Cs$_4$RhO$_4$ (space group I4/m, No. 87), (100) facet, 17.2 Å slab by HSE06 (remark: not the ground state) -> ionization potential 2.79 eV
CsHSe (space group R3m, No. 160), (11$\bar{2}$0) facet, 16.8 Å slab by WC -> ionization potential 4.38 eV
Li5CuO4, (100) film, about 10 Å thick (on the ordered crystal's own axes) by HISS -> ionization potential 5.82 eV
ZnPS$_3$, isolated sheet by LDA -> ionization potential 6.44 eV
SrMgZn$_2$F$_8$ (space group Cmmm, No. 65), (010) facet, 3.5 Å slab by r2SCAN -> ionization potential 6.98 eV
La$_3$ScO$_6$ (space group Amm2, No. 38), (010) facet, 18.7 Å slab by HSE12s+SOC -> ionization potential 5.70 eV
HfSTe (space group P3m1, No. 156), isolated sheet, 2-layer slab by HSE06+D3(BJ) -> ionization potential 4.95 eV
hexagonal diamond Si, (10$\bar{1}$1) facet, H-terminated 4.4 Å slab by HSE06 -> ionization potential 5.53 eV
CaTlTeI (space group R3m, No. 160), isolated sheet, 2-layer slab by r2SCAN (remark: doubtful) -> ionization potential 6.14 eV
RhTaO4 (space group P2/c), (001) surface, 5.1 Å film by r2SCAN+rVV10 -> ionization potential 5.95 eV
AcZnAsO (space group P4/nmm), (101) surface, 7.6 Å film by PBEsol -> ionization potential 4.26 eV
RbScTe$_2$ (space group R$\bar{3}$m, No. 166), (11$\bar{2}$0) facet, 8.5 Å slab by HISS -> ionization potential 4.95 eV
SiSn (space group P63mc), (11-20) surface, 8.4 Å film, hydrogen-capped by r2SCAN+rVV10 -> ionization potential 4.92 eV
CdHgZn$_3$Te$_5$ (space group Cm, No. 8), (010) facet, 4.4 Å slab by PBEsol+D3(BJ) -> ionization potential 5.30 eV
Mg2CdZn2Te5 (space group I-4m2), (100) surface, 6.7 Å film by AM05 -> ionization potential 5.20 eV
ordered CdS$_{0.8}$Se$_{0.2}$ (space group I$\bar{4}$, No. 82), (100) facet, 18.6 Å slab by SOGGA -> ionization potential 5.69 eV